First-principles data

clean (111) surface of copper, band of the symmetric Cu-O stretch of O bonded to three Cu and Ru (2 modes per cell) at the reacting site after the step RuO4 → RuO3* + O*, lateral cell size 0.9 nm² by PBEsol (remark: the product may have lower forms) => mean bond distance of the stretching bonds 2.015 Å
N2H4 adsorbed on Rh(211) precovered with 1.7 (MeCp) per nm², 1.78 nm² cell by optB88-vdW//rev-vdW-DF2 (remark: the same calculation in rev-vdW-DF2 missed its lab check on clean surfaces; the layer has a lower arrangement that the search missed) => adsorption energy E_ads (negative = bound) -1.50 eV
amorphous Ga-Zn mixed oxide with a molar Ga-to-Zn ratio of 1:1, Ga atom (bonded to 4 O; 3.29 Å from the defect) at an O vacancy with one H 2.2 Å away (charge -1; as H on metal; the missing O was bonded to 1 Ga and 3 Zn; the metals nearest to the vacant site are Ga at 1.5 Å, Zn at 1.7 Å, Zn at 1.8 Å, Zn at 2.0 Å and Ga at 3.3 Å) by LAK on r²SCAN geometries (remark: such values missed their lab check; a learned potential made the glass; metals trap two of the electrons) => ⁷¹Ga quadrupole coupling C_Q (eQV_zz/h) -25.0 MHz
bare Ni(111), surface Ni atom (bonded to H and 9 Ni, and to Si of the adsorbate; 0.1 Å above the adsorbate-free surface's top heavy atom; one of 3 alike) beside the adsorbed product of the step SiH4 → SiH3* + H*, coverage 1.20 per nm² by r²SCAN ΔSCF on r²SCAN+rVV10 geometries (remark: its lab check passed, but had no case like this; the product may have lower forms; about the mean of a spin-split line) => XPS chemical shift of Ni 2p3/2 from the substrate component 0.43 eV, Ni 2p3/2 initial-state shift vs. the substrate line 0.03 eV, Ni 2p3/2 core-level shift from the substrate line (final-state part only) 0.40 eV
a-InGaZnO (In:Ga:Zn = 2:1:2), Zn atom (bonded to 4 O at 1.93 to 2.18 Å), quenched sample no. 5, free of defects by r2SCAN (remark: such values missed their lab check; a learned potential made the glass) => nuclear quadrupole coupling constant C_Q of ⁶⁷Zn -18.9 MHz, electric field gradient asymmetry parameter 0.68
IGZO [R3m], Pt-on-Ga substitution, ordered model, q = -1, Pt relaxed off-site by r2SCAN => on-site force constant of Pt along the softest direction 11.0 eV/Å², Pt self-force constant in the principal direction of intermediate stiffness 30.3 eV/Å², largest eigenvalue of the on-site force-constant matrix of Pt 33.9 eV/Å²
substitutional F on the Se site in a freestanding puckered GeSe monolayer by HSE06 (remark: not checked against measurements) => defect formation energy in the neutral charge state, with chemical potentials set by F₂ gas and solid Se -1.21 eV
SiC [P63mc], P on C's site at the C core of the Frank partial of vacancy type, 4H polytype, Burgers vector 1/4[0001], line along ⟨11-20⟩, fault plane (0001), lowest core structure found, one defect per 12.3 Å of line by HSE06 on r²SCAN geometries (remark: the same calculation in r2SCAN missed its lab check in Si) => E_b to the dislocation (E_b > 0 attractive), E_F − E_VBM = 0.74 eV 2.32 eV, E_b to the dislocation (E_b > 0 attractive), E_F − E_VBM = 2.27 eV 2.32 eV
monoclinic zirconium(IV) oxide [P2₁/c], Hf-on-Zr substitution adjacent to a Ti-on-Zr substitution, charge -2, spin 1, about C1 symmetry, nucleus: Zr with 7 O at 1.98 to 2.32 Å, 3.93 Å from the atom with the most spin by HSE06 (remark: hardly checked against measurements for such a metal; the isotropic part is numerically unsure by about 3 MHz; the isotropic part lacks core polarization) => ⁹¹Zr principal hyperfine coupling constant of smallest magnitude 0.69 MHz, zirconium-91 principal hyperfine coupling (intermediate in magnitude) 0.96 MHz, zirconium-91 principal hyperfine coupling (largest in magnitude) 1.92 MHz
amorphous Ga-Zn mixed oxide with a molar Ga-to-Zn ratio of 1:2, O vacancy holding one H (charge 0; as H on metal; the missing O was bonded to 2 Ga and 1 Zn; nearest metals Zn at 1.7 Å, Ga at 2.1 Å, Ga at 2.1 Å, Ga at 3.4 Å and Zn at 3.4 Å) by HSE06 on r²SCAN geometries (remark: not checked against measurements; a learned potential made the glass; it may ionize in a larger cell; this form is never the stable one in HSE06) => In, Ga and H hyperfine-induced ESR width (SD of the full spectrum about its centre) 133.9 mT, standard deviation of the full EPR spectrum due to In, Ga and H hyperfine splittings excluding the largest-contributing nucleus 15.4 mT, spin participation ratio (as a fraction of a cell of about 160 atoms) 0.032
a-SiO₂ with 2.1 OSiMe3/nm² and 2.1 OH/nm², O atom (in C4H8O; bonded to C, and to Si of the surface) of reacted butanal (turned into C5H11O (with CH3 from the slab, on Si)), surface coverage 0.69 nm⁻² by PBEsol ΔSCF on r²SCAN+rVV10 geometries (remark: its lab check passed, but had no case like this; one small patch, and a learned potential made the glass; the surface is metastable, as it has a lower form; other products may be lower) => O 1s binding energy (referenced to the vacuum level of the adsorbate-free surface, calibrated to one measured line) 536.61 eV, XPS chemical shift of O 1s from the substrate component -0.94 eV
a-InGaZnO (In:Ga:Zn = 1:1:4), O atom (neighbours Zn at 1.90 Å (which has 5 O), Zn at 1.90 Å (4 O), Zn at 1.94 Å (4 O)), pristine, quenched model 5, 1 eV broadening, energies calibrated against the measured ZnO peak by LAK with a full core hole on r²SCAN geometries (remark: such values missed their lab check; a learned potential made the glass) => O K-edge absorption onset at a cross section of 0.25 Mb 531.58 eV, intensity-weighted mean energy of the O K-edge absorption (528–548 eV) 538.63 eV, E_peak (O K-edge XAS, peak 1 of 3) 533.6 eV, photon energy of O K-edge absorption peak 2 of 3 541.3 eV, O K-edge absorption peak energy (3rd of 3 peaks) 543.0 eV
hafnium zirconate [Pc], La-on-Hf substitution adjacent to a Si-on-Hf substitution, polar orthorhombic phase, Hf and Zr in alternate (001) planes, charge 0, spin 1/2, about C1 symmetry, nucleus: Zr with 7 O at 2.05 to 2.26 Å, 2.26 Å from the atom with the most spin by PBEsol on HSE06 geometries (remark: a lower, rearranged state exists; the isotropic part lacks core polarization) => ⁹¹Zr dipolar hyperfine term T (A∥ = a_iso + 2T) 0.35 MHz
gallium mononitride, Ca-on-Ga substitution adjacent to a Fe-on-Ga substitution, charge -1, spin 5/2, about Cs symmetry, nucleus: Fe with 4 N at 1.89 to 2.00 Å, part of the defect and with the most spin by PBEsol on HSE06 geometries (remark: transition-metal guests' couplings missed their lab check; the orbital term is left out, and may be large) => isotropic ⁵⁷Fe hyperfine coupling constant A_iso -11.2 MHz, iron-57 axial hyperfine constant (A∥ − A_iso)/2 -0.34 MHz
Ga_As near the interface of pseudomorphic In₀.₅Ga₀.₅As on InP(001), 9.6 angstroms inside the In₀.₅Ga₀.₅As from interface 2, at a site with 2 Ga and 2 In bonds by r2SCAN (remark: one site in one model; one charge is only metastable; the same calculation in HSE06 missed its lab check) => 0/-1 CTL relative to the In₀.₅Ga₀.₅As VBM 0.24 eV, -1/-2 CTL relative to the In₀.₅Ga₀.₅As VBM 0.57 eV
Zr adatom on free-standing monolayer 2H-MoTe₂ by r²SCAN+rVV10 (remark: the same atoms are lower as another defect; not checked against measurements) => formation energy of the neutral defect relative to hcp Zr 3.80 eV
rutile SnO₂(110), hydroxylated with 4.7 terminal OH/nm² and 4.7 bridging OH/nm², reaction O-H* + Hf(NMe2)4 → O-Hf(NMe2)3* + HNMe2 (first ligand exchange), 1.29 nm² slab cell by HSE06-D3(BJ)//r²SCAN+rVV10 (remark: not checked against measurements; sensitive to the slab's thickness) => reaction energy from separated reactants to adsorbed products, before desorption -2.24 eV
ligand-exchange pathway from HfH(CH₃O)₃ + AlH₃ to HfH₂(CH₃O)₂ + AlH₂(CH₃O) in the gas phase by PBE0-D3(BJ)//ωB97X-D3(BJ) (remark: not checked against measurements) => Δ_rH(298 K) 48.4 kJ/mol
one Sr atom on free-standing monolayer InSe with one Se vacancy in the upper face by rev-vdW-DF2 on r²SCAN+rVV10 geometries (remark: not checked against measurements; leaving the opening costs more; a lower state that displaces an atom of the sheet isn't counted) => barrier to cross the sheet from its most stable binding site 1.14 eV
reaction of HCl with the titanium silicate model compound Ti(OH)₃-OSi(OH)₃ to break the Ti–O bond under aqueous conditions, 1 M pre-complexed etchant, +3 explicit H2O, new metal-ligand bond forms first by ωB97M-V/SMD//B3LYP-D4 (remark: this method missed its lab check; the metal has fewer neighbors than in many solids, so may react far more easily than its film; the metal may hold too few waters; ωB97M-V's barriers on metals are below measured ones; forms with a further bridge, which can be much lower, were left out) => gas-phase electronic energy term in the Gibbs free energy barrier ΔG‡ at 25 °C 31.2 kJ/mol, continuum solvation correction ΔΔG_solv to the free-energy barrier at 25 °C 21.6 kJ/mol, ZPE contribution to ΔG‡ at 25 °C -10.0 kJ/mol, thermal enthalpy component of the free energy barrier at 25 °C -0.1 kJ/mol, entropy correction (-TΔS) to the Gibbs activation energy at 25 °C -1.1 kJ/mol
reaction Ru(Me-amd)2(CO)2* → Ru(Me-amd)2(CO)* + CO* on Ru(10-15) precovered with 11.8 H per nm², 1.69 nm² cell, Me-amd: N,N'-dimethylacetamidinate by harmonic transition-state theory on RPBE//rev-vdW-DF2 (remark: any barrier to entering the layer is left out; DFT didn't follow the whole path; may be too fast, as any rise to the separated fragments isn't counted) => common logarithm of the reaction probability per surface collision from the gas phase at 300 °C, layer blocking not included -17.2
the reaction Hf(N(CH3)2)2(NH3)(Cp)* → Hf(N(CH3)2)(NH3)(Cp)* + N(CH3)2* on Hf/N-terminated HfN(100) by RPBE//rev-vdW-DF2 (remark: this method puts whole depositions too far uphill) => energy change of the surface reaction, each species adsorbed on its own -0.49 eV
the third intermediate in the aqueous cleavage of the Si-O bond of SiF3-OSi(OH)3 (a cluster model of SiO2) by HF2⁻, 2 further explicit waters, etchant at 1 mol/L, associative path; at this point: adduct by B3LYP-D4/C-PCM => length of the Si–O bond to the leaving group 1.932 Å
In₂O₃ in the amorphous phase, In atom (with a share of the trapped electrons; neighbours O at 2.12, 2.14, 2.22 and 2.25 Å; nearest metal In at 3.16 Å; 2.46 Å from the defect) at interstitial H (charge -1; as a hydroxyl; nearest metals In at 2.5 Å, In at 2.7 Å, In at 2.8 Å, In at 2.9 Å and In at 2.9 Å) by r²SCAN ΔSCF (remark: not checked against measurements; a learned potential made the glass; it may ionize in a larger cell; metals trap two of the electrons, and in HSE06 such forms are almost never as stable as charge +1; includes a lasting rearrangement of the glass; without the cell's charged background, about 0.2 eV higher per unit of positive charge) => In 3d chemical shift in binding energy, referenced to the average of all In sites in the defect-free film -0.41 eV